Computed values

| Formula | Space group | Method | Mean S-site bond distance (CN = 4) [angstrom] |
|---|---|---|---|
| ordered Mg0.5Cd0.5S | Cm | HSE06 | 2.501 |
| ordered Mg0.5Cd0.25Zn0.25S | Cm | r2SCAN | 2.445 |
| AgCd2GaS4 | Pm | r2SCAN | 2.495 |